r²SCAN+rVV10 predicts that NpHgPbCl<sub>6</sub> (P-31c, No. 163) has a magnetic moment of 0.33 Bohr magnetons per atom.
r²SCAN+U predicts that double perovskite IrFeSr<sub>2</sub>O<sub>6</sub> (C2/m, No. 12) has a magnetic moment of 0.70 Bohr magnetons per atom.
r2SCAN predicts that NpCuSr<sub>2</sub>S<sub>5</sub> (Cmc2<sub>1</sub>, No. 36) has a magnetic moment of 0.00 Bohr magnetons per atom.
r2SCAN predicts that Bi<sub>3</sub>B<sub>6</sub>O<sub>14</sub> (P1, No. 1) has a magnetic moment of 0.04 Bohr magnetons per atom.
r2SCAN gives Sn<sub>2</sub>YLa<sub>2</sub> (P4/mbm, No. 127) a magnetic moment of 0.13 Bohr magnetons per atom.
r2SCAN predicts that Zn<sub>3</sub>NiNb<sub>2</sub> (P6<sub>3</sub>/mmc, No. 194) has a magnetic moment of 0.19 Bohr magnetons per atom.
r²SCAN+rVV10 gives AgB<sub>12</sub>H<sub>12</sub> (P-1, No. 2) a magnetic moment of 0.00 Bohr magnetons per atom.
r2SCAN predicts that TaNpKO<sub>6</sub> (Imma, No. 74) has a magnetic moment of 0.00 Bohr magnetons per atom.